Simulation summary

r2SCAN+U shifted to the HSE06 gap gives Ni1 O6 Sc2 Sn1 in R3, #146 a refractive index at 589 nm (E ⊥ c) of 2.07 and a nc(589 nm) of 2.02. DFT (r2SCAN) gives Sr2Pd6BAs in R-3m a mean ε2 over 800–2500 nm (interband only, no Drude term) of 30. r2SCAN+rVV10 predicts that C₄₀H₃₂N₂O₂ in C2, #5 has an a-axis hole mass mh,a of 48 m_e. r2SCAN shifted to the HSE06 gap predicts that Ni2 P3 Sr1 in P2₁/c, #14 has a 589 nm refractive index for polarization 21° off the c-axis of 2.32, a n (λ = 589 nm, E at 38° to a) of 3.08 and an index of refraction for b-polarized light (589 nm) of 3.34. r2SCAN+rVV10 predicts that C₈H₂₀I₄N₂O₂Pb in C2/c, #15 has a m*_DOS,h of 0.82 m_e, a NV (300 K) of 1.8e+19 cm⁻³ and an energy spacing of the two uppermost valence bands of 0.00 eV. hybrid DFT (HSE06) predicts that K3ZnNi2F9 in P4/mmm has a max. abs. magnetic moment per Ni atom (within atomic spheres) of 1.75 μ_B. DFT (r2SCAN) predicts that In1 Mg3 Ni1 in C2/m, #12 has a width of the hyperbolic frequency range of 0.00 eV and a mean ε2 over 800–2500 nm (interband only, no Drude term) of 45. DFT (r2SCAN) predicts that Cu1 In1 Mg2 S4 in I4̄2m, #121 has an energy above hull (E_hull) of 28 meV per atom, an atomization energy per atom of 3.82 eV atom⁻¹ and a crystallographic density Dx of 3.36 g cm⁻³. r2SCAN+rVV10 predicts that Hf1 P4 Sr4 in P4̄3n, #218 has an elastic shear modulus of 25.0 GPa, a Young's modulus of 64.4 GPa, a Poisson ratio of 0.29, a crystallographic density Dx of 4.19 g cm⁻³, a bulk modulus (K) of 50.5 GPa and a universal elastic anisotropy index of 0.00. r2SCAN+rVV10 predicts that Ba1 Cu2 S3 Se1 Sn1 in P1, #1 has a formation energy of -0.9 eV atom⁻¹. r2SCAN+rVV10 predicts that C₂₄H₁₆Cu₂FeI₄N₈ in P1̄, #2 has an energy above hull (E_hull) of 332 meV per atom, an atomization energy per atom of 4.98 eV atom⁻¹, a crystallographic density Dx of 2.72 g cm⁻³ and a ΔHf (incl. SOC) of 0.106 eV atom⁻¹. hybrid DFT (HSE06) predicts that Cs2 F5 O1 Tc1 in I4mm, #107 has a theoretical direct band gap of 2.14 eV.